First-principles data

| Formula | Space group | Functional | E$_f$ [eV atom⁻¹] | experimental value |
|---|---|---|---|---|
| La$_6$MoO$_{12}$ | R$\bar{3}$, no. 148 | r2SCAN meta-GGA | -3.4 | - |
| AlSiTe$_3$ | P$\bar{3}$1m, no. 162 | r2SCAN+rVV10 | -0.3 | - |
| LiSr2Cu2 | Cmmm | r2SCAN meta-GGA | 0.0 | - |
| Mg$_3$MnO$_4$ | I4/mmm, no. 139 | r2SCAN+U | -2.8 | - |
| In$_2$Ti$_2$O$_7$ | C2/m, no. 12 | r2SCAN meta-GGA | -2.6 | - |
| LiAlSi$_3$O$_8$ | P$\bar{1}$, no. 2 | r2SCAN meta-GGA | -3.0 | - |
| SiAs4Te8 | F-43m | r2SCAN+rVV10 | 0.0 | - |
| BiSeI | Pnma, no. 62 | r2SCAN+rVV10 | -0.5 | formation enthalpy -27.2 kcal/mol, or -0.393 eV/atom (vapour pressure measurement) |